First-principles data

compound  space group  case  theory  remark  result
MgSnSi2O7  C2  Al at the Si position, 1 in 6  vdW-DF2  doubtful: it includes the strain energy of another functional's geometry  substitution energy E_sub 1.03 eV
Fe3Pd4Ni  C2/m  -  DFT (r2SCAN)  -  average DOS within approximately ±0.4 eV of the Fermi level 0.647 states/eV per atom; spin polarization near the Fermi level -61.41 %; highest spin magnetic moment among all atomic sites 3.478 μB